Simulation summary

Compound; Symmetry; Method; Shortest interatomic distance [Å]
SrSeO3; P21/m; HSE06; 1.690
monoclinic La₂ScInO₆; #14; PBEsol; 2.093
monoclinic SnTaNbO₆; #8; HSE06; 1.753
monoclinic In₂O₃; #12; r2SCAN; 2.063
monoclinic YAgS₂; #5; r2SCAN; 2.621
monoclinic Ba₂SrAl₂As₄; #12; HSE06; 2.407
monoclinic FeBi₂F₈; #12; HSE06; 2.004
monoclinic Ga₅PAs₂Sb₂; #8; r2SCAN; 2.376
Mg2Cd3S2Se3; Cm; HSE06; 2.457
Y6CSe3S2; C2/m; r2SCAN; 2.521
Ca6SeTe5; C2/m; HSE06; 3.055
Ag2Cu3F8; C2/m; r2SCAN; 1.893
double perovskite Ca₂NiWO₆; -; HSE06; 1.908
monoclinic PbZrO₃; #14; HSE06; 2.023
monoclinic Zr₂VN₂; #12; r2SCAN; 1.973
monoclinic Y₈FeGa₂; #12; r2SCAN; 2.845